Simulation summary

According to PBEsol on r2SCAN+rVV10 geometries, a freestanding (001)-oriented HfO2 thin film 6 cation layers thick, cut from the ferroelectric orthorhombic Pca2_1 phase (polar axis c, 1×2 cell, with 2 × (OH⁻ added on the positive face and H⁺ added on the negative face), doped with 1 Al for Hf and 1 F for O per 52 Å² cell, dopants in the outermost cation layer at the polarization's positive face) (remark: the same calculation in r2SCAN+rVV10 missed its lab check; includes a rearrangement of a face with the dopants in the middle) has an E(Al in the given layer) − E(Al at the film center) of -0.744 eV per Al.
According to HSE, substitutional silicon on the hafnium site paired with substitutional lanthanum on the hafnium site in ordered Hf0.5Zr0.5O2 [No. 7] (polar orthorhombic phase, Hf and Zr in alternate (001) planes, charge 0, spin 1/2, about C1 symmetry, nucleus: Zr with 7 O at 2.05 to 2.26 Å, 2.26 Å from the atom with the most spin) (remark: a lower, rearranged state exists; the isotropic part lacks core polarization) has a ⁹¹Zr anisotropic hyperfine coupling constant b (A∥ = a + 2b) of 0.45 MHz.
At the RPBE//rev-vdW-DF2 level, the elementary step cyclo[CCHCH2CHCCHCH2CH]* + O* -> cyclo[CCCH2CHCCHCH2CH]* + OH* on the Pt(111) surface (remark: not checked against measurements) shows a reaction energy with each species adsorbed separately of 0.22 eV.
At the RPBE//r2SCAN+rVV10 level, the reaction Sn(CH3COO)4* → Sn vacancy + Sn(CH3COO)4(g) at a top Sn atom (originally bonded to 6 F) on SnF4(001) (1.65 nm² cell) (remark: not checked against measurements) shows an E_des(etch product) of 0.78 eV.
At the rev-vdW-DF2 level, the reaction Zr(CH3)2Cp2* + H* → Zr(CH3)2(Cp)* + CpH* on Si-terminated ZrSi2(021) (axes c < a < b) (remark: this method missed its lab check; the saddle is only one stage's, and another may be higher; a much lower path may exist; DFT didn't follow the whole path) shows an activation energy relative to the separately adsorbed reactants of 2.49 eV.
At the HSE06 at r2SCAN's lattice level, Li on Ga's site next to Mn on Ga's site in wurtzite GaN [P63mc] (charge -1, Cs symmetry, local vibrational mode: the highest of 7, mostly of atoms other than the defect's Li) (remark: may lie within the host's longitudinal optical band) shows a harmonic frequency ω of 769 cm^-1.
At the PBEsol on HSE06 geometries level, substitutional beryllium on the boron site paired with substitutional beryllium on the boron site in c-boron nitride (charge -1, spin 1/2, about C2v symmetry, nucleus: Be with 4 N at 1.63 to 1.69 Å, part of the defect, 1.69 Å from the atom with the most spin, mean of 2 alike) shows a ⁹Be isotropic hyperfine interaction constant a of 1.46 MHz, a ⁹Be anisotropic hyperfine parameter b (A∥ = a + 2b) of -1.04 MHz, a CQ(⁹Be) of 0.60 MHz and an atomic spin population (Voronoi partitioning) of 0.023 electrons.
At the HSE06 at r2SCAN's lattice level, Al on La's site next to Sr on La's site in hexagonal La2O3 [P-3m1] (charge -1, C1 but nearly Cs symmetry, local vibrational mode: the 2nd highest of 4, mostly of atoms other than the defect's Al) (remark: its lab check passed, but had no case like this) shows a harmonic frequency ω of 666 cm^-1.
At the r2SCAN with HSE06 band edges level, substitutional gadolinium on the aluminum site in ordered In0.25Al0.75P [No. 215] (an ordered alloy, with the pure elements as reservoirs) (remark: not converged with the cell's size; the guest's 4f shell is frozen; not checked against measurements) shows an energy of defect formation with the Fermi level at the gap centre of -0.16 eV and an energetically most favorable charge state, Fermi level halfway between VBM and CBM of 0.00 e.
At the PBEsol ΔSCF on r2SCAN+rVV10 geometries level, a Cl atom (bonded to Si) of intact adsorbed SiH3Cl on bare Mo(110) surface (coverage 0.89 per nm²) (remark: not checked against measurements; at best metastable, as a reacted form is lower) shows a BE(Cl 2p3/2) + Φ(adsorbate-free surface) − BE(Cl 2p3/2, Cl bonded to Si in SiH3Cl gas) of -2.22 eV.
According to r2SCAN+rVV10, the etch step CF4(g) → CF3 (near the surface, with no covalent bond to it) + F (on 1 Cu), with the surface's Cu-Cu and Cu-Cu formed (CF4 breaking its C-F bond) on uncovered Cu2O (111) crystal face (1.24 nm² cell) (remark: the surface is metastable, as it has a lower form; so low a frequency is only rough) has a lower bound on the magnitude of the TS imaginary frequency of 183 cm^-1.
At the r2SCAN+rVV10 level, a neutral Si atom on C's site in clean diamond(001)-(2×1) surface (1.01 nm² cell) (remark: a structure isn't fully relaxed; its electronic state is in doubt) shows a Bader charge of the Si atom (in the fourth atomic layer (under a dimer row)) of 3.08 e.